Compound  System  Functional  Remark  Infrared intensity (per cell, field normal to the surface) [km/mol]
α-cristobalite SiO2(101) with 4.9 single silanols per nm²  band of the O-H stretch of weakly hydrogen-bonded OH bonded to Si (the higher in wavenumber of 2 such; 3 modes per cell) at the reacting site before the step O-H* + HfCp2Cl2 → O-Hf(C5H5)2Cl* + HCl, 1.6 nm² cell  PBEsol  not checked against measurements  3.2